{"formula": "TiI3* ⟶ TiI2* + I* at the Al-terminated (110) facet of γ-phase TiAl", "xc": "optB88-vdW//rev-vdW-DF2", "remark": "the same calculation in rev-vdW-DF2 missed its lab check", "activation energy from the adsorbed reactant [eV]": 0.27}
{"formula": "the reaction CH2C(O)CHC(CH2)O* → CH2C(O)CHC(CH)O* + H* on Mo(111)", "xc": "RPBE//rev-vdW-DF2", "activation energy from the adsorbed reactant [eV]": 0.99}
{"formula": "SiF3CH3* → SiF2CH3* + F* on Si-terminated tetragonal MoSi2(112) with 14.5 F/nm² preadsorbed", "case": "surface cell area 1.24 nm²", "xc": "RPBE//rev-vdW-DF2", "remark": "the surface itself rearranges; the layer rearranges into a lower form than its reference; an adsorbed state may be short-lived; the layer has a lower arrangement that the search missed; counts from the reactant's rearranged layer; the top may be too high, as its layer is in a higher form than the reactant's; may include a further rebuilding of the surface; the reactant is unbound in this method, so this means little", "activation energy from the adsorbed reactant [eV]": 3.08}
{"formula": "SiH3N(CH3)2* → N(CH3)2* + SiH3* on Si-terminated Mo5Si3(110)", "xc": "RPBE//rev-vdW-DF2", "remark": "further bonds break past the saddle", "activation energy from the adsorbed reactant [eV]": 0.64, "saddle-point energy with respect to the gaseous reactant [eV]": 0.11}
{"formula": "Al(N(CH3)2)(Me-amd) dissociation to Al(N(CH3)2) + Me-amd on NiAl(110) (Al/Ni-terminated, all species adsorbed)", "case": "Me-amd: N,N'-dimethylacetamidinate", "xc": "rev-vdW-DF2", "remark": "this method missed its lab check; the saddle has no imaginary mode on a rigid slab; DFT didn't follow the whole path", "activation energy from the adsorbed reactant [eV]": 1.01}
{"formula": "CHNH2* → CHNH* + H* on the Si-terminated NiSi2(111) surface", "xc": "optB88-vdW//rev-vdW-DF2", "remark": "the same calculation in rev-vdW-DF2 missed its lab check", "activation energy from the adsorbed reactant [eV]": 0.72}
{"formula": "dissociation of adsorbed Al(N(CH3)2)Cl2 into adsorbed Al(N(CH3)2)Cl and Cl on Al/Sc-terminated Al3Sc(111)", "xc": "RPBE//rev-vdW-DF2", "activation energy from the adsorbed reactant [eV]": 0.31, "saddle-point energy with respect to the gaseous reactant [eV]": -0.51}
{"formula": "reaction Hacac* → acac* + H* on Al/Co-terminated CoAl(110)", "case": "Hacac: acetylacetone (enol), acac: acetylacetonate", "xc": "r2SCAN+rVV10//rev-vdW-DF2", "remark": "the same calculation in rev-vdW-DF2 missed its lab check; the slab's lower magnetic state isn't used", "activation energy from the adsorbed reactant [eV]": 0.25, "saddle-point energy with respect to the gaseous reactant [eV]": -1.64}
{"formula": "the reaction CCHC* → CHC* + C* on Ru(10-11)", "xc": "r2SCAN+rVV10//rev-vdW-DF2", "remark": "the same calculation in rev-vdW-DF2 missed its lab check", "activation energy from the adsorbed reactant [eV]": 0.30}
{"formula": "CH2NH* -> CHNH* + H* on RhSi(011) with the MnP structure, Si-terminated, in the b < a < c setting", "xc": "optB88-vdW//rev-vdW-DF2", "remark": "the same calculation in rev-vdW-DF2 missed its lab check", "activation energy from the adsorbed reactant [eV]": 0.76, "saddle-point energy with respect to the gaseous reactant [eV]": -0.72}
{"formula": "the reaction MoO(HCl)(NH2)Cl* → MoO(NH2)Cl* + HCl* on Mo/N-terminated β-Mo2N(001)", "xc": "RPBE//rev-vdW-DF2", "activation energy from the adsorbed reactant [eV]": 0.27}
{"formula": "reaction C2* → 2 C* on Si/Ti-terminated C54-TiSi2(131) (axes a < b < c)", "xc": "optB88-vdW//rev-vdW-DF2", "remark": "the same calculation in rev-vdW-DF2 missed its lab check; the saddle has no imaginary mode on a rigid slab; the surface itself rearranges; a much lower path may exist", "activation energy from the adsorbed reactant [eV]": 1.49}
{"formula": "IrH(CO)(ads) → Ir(CO)(ads) + H(ads) on the Ir(111) surface", "xc": "rev-vdW-DF2", "remark": "this method missed its lab check", "activation energy from the adsorbed reactant [eV]": 0.30}
{"formula": "the reaction CH3C* → CH2C* + H* on W(110)", "xc": "RPBE//rev-vdW-DF2", "activation energy from the adsorbed reactant [eV]": 0.72}
{"formula": "reaction cyclo[CH(SiCl)CHCHCHCH]* → (Cp)* + SiCl* on Co/Si-terminated CoSi2(110)", "xc": "RPBE//rev-vdW-DF2", "activation energy from the adsorbed reactant [eV]": 0.66}
{"formula": "the reaction Al(C2H5)* → Al* + C2H5* on Al-terminated Al3Ti(110)", "xc": "r2SCAN+rVV10//rev-vdW-DF2", "remark": "the same calculation in rev-vdW-DF2 missed its lab check", "activation energy from the adsorbed reactant [eV]": 1.08}
{"formula": "elementary step cyclo[C(CH)CCHCHCH]* → cyclo[C(CH)CCCHCH]* + H* over Si-terminated PtSi(011) (lattice parameters b < a < c)", "xc": "optB88-vdW//rev-vdW-DF2", "remark": "the same calculation in rev-vdW-DF2 missed its lab check", "activation energy from the adsorbed reactant [eV]": 2.22}
{"formula": "the reaction Ti(NH2)Br4* → Ti(HBr)(NH)Br3* on N/Ti-terminated TiN(100)", "xc": "r2SCAN+rVV10//rev-vdW-DF2", "remark": "the same calculation in rev-vdW-DF2 missed its lab check", "activation energy from the adsorbed reactant [eV]": 1.45}
{"formula": "SiHI_ad → SiI_ad + H_ad on δ-Ni2Si (100) (Ni-terminated, axes b < a < c)", "xc": "rev-vdW-DF2", "remark": "this method missed its lab check", "activation energy from the adsorbed reactant [eV]": 0.23}
{"formula": "SiFN(CH3)2_ad → SiN(CH3)2_ad + F_ad on IrSi (011) (Si-terminated, axes b < a < c)", "xc": "r2SCAN+rVV10//rev-vdW-DF2", "remark": "the same calculation in rev-vdW-DF2 missed its lab check", "activation energy from the adsorbed reactant [eV]": 1.01}
{"formula": "the reaction Ru(Me-amd)(CO)* → Ru(Me-amd)* + CO* on Ru/Si-terminated CsCl-type RuSi(110)", "case": "Me-amd: N,N'-dimethylacetamidinate", "xc": "optB88-vdW//rev-vdW-DF2", "remark": "the same calculation in rev-vdW-DF2 missed its lab check", "activation energy from the adsorbed reactant [eV]": 0.95}
{"formula": "elementary step HCHO* → CH2* + O* at the Al/Rh-terminated (110) surface of RhAl", "xc": "RPBE//rev-vdW-DF2", "activation energy from the adsorbed reactant [eV]": 0.58, "saddle-point energy with respect to the gaseous reactant [eV]": 0.11}
{"formula": "loss of one H from BHOC(CF3)(CHC(CF3)(O))* to form BOC(CF3)(CHC(CF3)(O))* and H* on rhodium (211)", "xc": "r2SCAN+rVV10//rev-vdW-DF2", "remark": "the same calculation in rev-vdW-DF2 missed its lab check; the slab's lower magnetic state isn't used", "activation energy from the adsorbed reactant [eV]": 0.09}
{"formula": "the reaction cyclo[CH2CH2CHCHCH]* → CpH* + H* on Ni/Si-terminated NiSi(111)", "xc": "RPBE//rev-vdW-DF2", "activation energy from the adsorbed reactant [eV]": 1.48}